First-principles data

We ran r²SCAN on In7Ga3 (space group P-1) and found that its shortest In–Ga distance is 2.80 Å and its shortest In–In distance is 2.98 Å. When NaRuIrP<sub>2</sub> (space group I-4m2) is calculated with r²SCAN, the shortest Ir–P distance is 2.33 Å, the shortest Ru–P distance is 2.33 Å and the shortest Na–P distance is 3.10 Å. When MgPtAl<sub>5</sub> (space group P4/mmm) is calculated with r²SCAN, the shortest Pt–Al distance is 2.54 Å, the shortest Al–Al distance is 2.85 Å and the shortest Mg–Al distance is 2.89 Å. When KMnFe2Br8 (space group P1) is calculated with r2SCAN+U+rVV10, the shortest Fe–Br distance is 2.32 Å, the shortest Mn–Br distance is 2.58 Å and the shortest K–Br distance is 3.22 Å. When Hf<sub>2</sub>InN (space group R-3m) is calculated with r²SCAN, the shortest Hf–N distance is 2.25 Å and the shortest Hf–In distance is 3.09 Å. When LaCu<sub>4</sub>As<sub>3</sub> (space group P4/mmm) is calculated with r²SCAN, the shortest Cu–As distance is 2.43 Å and the shortest La–As distance is 3.22 Å. When C<sub>16</sub>H<sub>12</sub>F<sub>16</sub>I<sub>2</sub>N<sub>2</sub> (space group P-1) is calculated with r2SCAN+rVV10, the shortest C–H distance is 1.09 Å, the shortest C–N distance is 1.15 Å, the shortest C–F distance is 1.34 Å and the shortest C–I distance is 2.17 Å. We ran r2SCAN+rVV10 on LiGaPaCl<sub>6</sub> (space group P-31c) and found that its shortest Li–Cl distance is 2.58 Å, its shortest Pa–Cl distance is 2.65 Å and its shortest Ga–Cl distance is 2.96 Å. We ran r²SCAN on Ti<sub>3</sub>Ir<sub>2</sub>Cu (space group Cmmm) and found that its shortest Ti–Cu distance is 2.62 Å and its shortest Ti–Ir distance is 2.67 Å. When U<sub>2</sub>Rh<sub>2</sub>In (space group P4/mbm) is calculated with r²SCAN, the shortest U–Rh distance is 2.77 Å and the shortest Rh–In distance is 2.95 Å. When HfTi3Rh2 (space group P4mm) is calculated with r²SCAN, the shortest Ti–Rh distance is 2.67 Å and the shortest Hf–Rh distance is 2.81 Å. When Sc5Ru4Zn (space group P4/mmm) is calculated with r²SCAN, the shortest Sc–Ru distance is 2.70 Å and the shortest Sc–Zn distance is 2.91 Å. When Ba<sub>3</sub>Sn<sub>2</sub>Bi<sub>2</sub> (space group C2/m) is calculated with r2SCAN+rVV10, the shortest Sn–Sn distance is 2.99 Å, the shortest Bi–Bi distance is 3.14 Å and the shortest Ba–Sn distance is 3.57 Å. When Y2AuSi2 (space group P4/mbm) is calculated with r²SCAN, the shortest Si–Si distance is 2.39 Å, the shortest Au–Si distance is 2.72 Å and the shortest Y–Si distance is 2.91 Å. When RbCaInCl<sub>6</sub> (space group P-31c) is calculated with r2SCAN+rVV10, the shortest In–Cl distance is 2.53 Å, the shortest Ca–Cl distance is 2.73 Å and the shortest Rb–Cl distance is 3.23 Å. When TiNbAlC (space group P-3m1) is calculated with r²SCAN, the shortest Ti–C distance is 2.11 Å, the shortest Nb–C distance is 2.18 Å and the shortest Nb–Al distance is 2.88 Å.